Calculated properties

formula & space group & case & functional & result \\
\hline
SrS3 & P-42_1m & (100)-oriented surface, d_slab = 13.3 Å & hybrid DFT (HSE06) & average nearest-neighbor distance 2.301 Å; geometric slab thickness excluding atomic radii 12.68 Å; minimum atomic pair distance r_min 2.046 Å \\
CsCuS & Cmcm & (100)-oriented surface, d_slab = 7.9 Å & hybrid DFT (HSE06) & average nearest-neighbor distance 2.532 Å; geometric slab thickness excluding atomic radii 5.569 Å; minimum atomic pair distance r_min 2.158 Å \\
Ag5Cu3 & R3m & (11-20) surface, 7.0 Å film & DFT (r2SCAN) & average nearest-neighbor distance 2.605 Å; geometric slab thickness excluding atomic radii 5.833 Å; minimum atomic pair distance r_min 2.388 Å \\
Nb8Rh & I4/mmm & (110)-oriented surface, d_slab = 20.5 Å & DFT (r2SCAN) & average nearest-neighbor distance 2.784 Å; geometric slab thickness excluding atomic radii 18.24 Å; minimum atomic pair distance r_min 2.724 Å \\
MgO & P6_3mc & (11-20)-oriented surface, d_slab = 6.5 Å & hybrid DFT (HSE06) & average nearest-neighbor distance 1.910 Å; geometric slab thickness excluding atomic radii 4.814 Å; minimum atomic pair distance r_min 1.877 Å \\
Cs2KIrF6 & Fm-3m & (110)-oriented surface, d_slab = 6.4 Å & hybrid DFT (HSE06) & average nearest-neighbor distance 2.242 Å; geometric slab thickness excluding atomic radii 5.402 Å; minimum atomic pair distance r_min 1.984 Å \\
TeSe2 & R-3m & two-dimensional structure, 1-layer slab & HSE06+D3 & average nearest-neighbor distance 2.789 Å; thickness between the outermost atoms 3.272 Å; a 3.913 Å \\
ordered In0.4Ga0.6P0.2Sb0.8 & R3m & (11-20)-oriented surface, d_slab = 8.7 Å & DFT (r2SCAN) & average nearest-neighbor distance 2.608 Å; geometric slab thickness excluding atomic radii 7.787 Å; minimum atomic pair distance r_min 2.318 Å \\
PdAuIn2 & Fm-3m & (110)-oriented surface, d_slab = 11.7 Å & DFT (r2SCAN) & average nearest-neighbor distance 2.818 Å; geometric slab thickness excluding atomic radii 10.00 Å; minimum atomic pair distance r_min 2.735 Å \\
Tb2Mo3Si4 & P2_1/c & (010)-oriented surface, d_slab = 6.8 Å & DFT (PBEsol) & average nearest-neighbor distance 2.545 Å; geometric slab thickness excluding atomic radii 5.920 Å; minimum atomic pair distance r_min 2.392 Å \\
Ta4Pd & Fmmm & (010)-oriented surface, d_slab = 4.5 Å & DFT (r2SCAN) & average nearest-neighbor distance 2.717 Å; geometric slab thickness excluding atomic radii 2.225 Å; minimum atomic pair distance r_min 2.679 Å \\
RuIn3 & P4_2/mnm & (100)-oriented surface, d_slab = 17.5 Å & DFT (r2SCAN) & average nearest-neighbor distance 2.667 Å; geometric slab thickness excluding atomic radii 15.89 Å; minimum atomic pair distance r_min 2.544 Å \\
YCu2Si2 & I4/mmm & (100)-oriented surface, d_slab = 5.9 Å & DFT (r2SCAN) & average nearest-neighbor distance 2.462 Å; geometric slab thickness excluding atomic radii 4.237 Å; minimum atomic pair distance r_min 2.314 Å \\
L21 HoAu2In & - & (110)-oriented surface, d_slab = 4.9 Å & DFT (PBEsol) & average nearest-neighbor distance 2.898 Å; geometric slab thickness excluding atomic radii 2.505 Å; minimum atomic pair distance r_min 2.893 Å \\
BaIrGa2 & P63/mmc & (10-10) surface, 7.4 Å film & DFT (r2SCAN) & average nearest-neighbor distance 2.661 Å; geometric slab thickness excluding atomic radii 6.017 Å; minimum atomic pair distance r_min 2.434 Å \\
PdNiCu2 & R-3m & (10-10)-oriented surface, d_slab = 6.0 Å & DFT (PBEsol) & average nearest-neighbor distance 2.447 Å; geometric slab thickness excluding atomic radii 5.309 Å; minimum atomic pair distance r_min 2.352 Å \\